formula & symmetry & method & largest spin moment within a sphere [μB] & best other order less best altermagnet [meV per magnetic atom] \\
\hline
CsMnCmSe3 & Cmcm & r²SCAN+rVV10 & 6.74 & -15 \\